crystal; system; method; remark; ΔH_rxn(298 K) [eV]
the reaction RhCp(CO)2(g) + 3/2 SiH2Cl2(g) → RhSi(s) + CpH(g) + 1/2 SiCl2(g) + 2 CO(g) + 2 HCl(g); -; ωB97M-V with measured sublimation enthalpies and rev-vdW-DF2's formation energy of the solid; this method missed its lab check; 0.84
the reaction 4 Zn(C2H5)2(g) + MoCl4(g) → Mo(s) + 4 Zn(C2H5)Cl(g) + 4 C2H4(g) + 2 H2(g); -; ωB97M-V with measured sublimation enthalpies; this method missed its lab check; -1.63
reaction Ru(CH2CHCHCH2)(PhEt)(g) + 24 O3(g) → Ru(s) + 12 CO2(g) + 8 H2(g) + 24 O2(g); PhEt: ethylbenzene; CCSD(T) with measured sublimation enthalpies; -; -86.75
reaction Ir(acac)3(g) + 9/8 AlH3(N(CH3)3)(g) → Ir(s) + 9/8 AlH2(acac)(g) + 15/4 CH3CHO(g) + 33/16 C2H4(g) + 9/8 HCN(g); acac: acetylacetonate; ωB97M(2) with measured sublimation enthalpies; the same calculation in ωB97M-V missed its lab check; 2.46
reaction Mo((CH3)3CN)2(N(CH3)2)2(g) + 2 SiH2I2(g) → MoSi2(s) + (CH3)3CNH2(g) + CH3C(CH2)CH3(g) + 2 CH3NCH2(g) + 1/2 H2(g) + 1/2 N2(g) + 4 HI(g); -; ωB97M-V with measured sublimation enthalpies and rev-vdW-DF2's formation energy of the solid; this method missed its lab check; 1.26
reaction Pt(CH3)2(cod)(g) + SiH2I2(g) → PtSi(s) + 4 C2H2(g) + 3 H2(g) + 2 CH3(g) + 2 I(g); cod: 1,5-cyclooctadiene; ωB97M(2) with measured sublimation enthalpies and rev-vdW-DF2's formation energy of the solid; the same calculation in ωB97M-V missed its lab check; 13.70
reaction Rh(acac)3(g) + 9/2 N2H4(g) → Rh(s) + 9 HCN(g) + 6 CO(g) + 15 H2(g); acac: acetylacetonate; ωB97M-V with measured sublimation enthalpies; this method missed its lab check; 13.55
reaction W((CH3)3CN)2(N(CH3)2)2(g) + 2 SiH3CH3(g) → WSi2(s) + 2 CH3C(CH2)CH3(g) + 2 CH3NCH2(g) + 2 HCN(g) + 7 H2(g); -; ωB97M(2) with measured sublimation enthalpies and rev-vdW-DF2's formation energy of the solid; the same calculation in ωB97M-V missed its lab check; 6.48
reaction 1/2 [CoCl2]2(g) + 6 SiHCl3(g) → CoSi(s) + 5 SiCl4(g) + 3 H2(g); -; ωB97M(2) with measured sublimation enthalpies and rev-vdW-DF2's formation energy of the solid; the same calculation in ωB97M-V missed its lab check; -2.89
reaction Ru(acac)2(CO)2(g) + 3/2 SiH3Cl(g) → RuSi(s) + 4/5 CH2CCCCH2(g) + 1/2 SiHCl3(g) + 2 CH3CHO(g) + 4 CO(g) + 17/5 H2(g); acac: acetylacetonate; ωB97M-V with measured sublimation enthalpies and rev-vdW-DF2's formation energy of the solid; this method missed its lab check; 5.45
reaction 31 Ni(Me-amd)2(g) + 12 SiH4(g) → Ni31Si12(s) + 62 CH3NC(CH3)NCH2(g) + 55 H2(g); Me-amd: N,N'-dimethylacetamidinate; CCSD(T) with measured sublimation enthalpies and rev-vdW-DF2's formation energy of the solid; -; 33.03
reaction Ta((CH3)3CN)(N(CH3)2)3(g) + 2 SiHCl3(g) → TaSi2(s) + CH3C(CH2)CH3(g) + 2 CH3NCH2(g) + 2 HCN(g) + 3/2 H2(g) + 6 HCl(g); -; ωB97M(2) with measured sublimation enthalpies and rev-vdW-DF2's formation energy of the solid; the same calculation in ωB97M-V missed its lab check; 10.32
reaction NbCp(CO)4(g) + 2 SiCl4(g) + 29/6 H2(g) → NbSi2(s) + 5/3 CH3CCH(g) + 4 CO(g) + 8 HCl(g); -; ωB97M(2) with measured sublimation enthalpies and rev-vdW-DF2's formation energy of the solid; the same calculation in ωB97M-V missed its lab check; 8.67
reaction Ti(N(CH3)2)4(g) + 2 SiH4(g) → TiSi2(s) + 4 CH3NCH2(g) + 6 H2(g); -; CCSD(T) with measured sublimation enthalpies and rev-vdW-DF2's formation energy of the solid; -; 3.70
reaction [NiCl2]2(g) + 7/5 Si2H6(g) → Ni2Si(s) + 2/5 SiHCl3(g) + 7/5 SiCl2(g) + 4 H2(g); -; ωB97M-V with measured sublimation enthalpies and rev-vdW-DF2's formation energy of the solid; this method missed its lab check; -4.37
reaction Al(N(CH3)2)3(g) + IrF6(g) + 3/2 H2(g) → IrAl(s) + 3 CH3NCH2(g) + 6 HF(g); -; ωB97M(2) with measured sublimation enthalpies and rev-vdW-DF2's formation energy of the solid; the same calculation in ωB97M-V missed its lab check; -4.69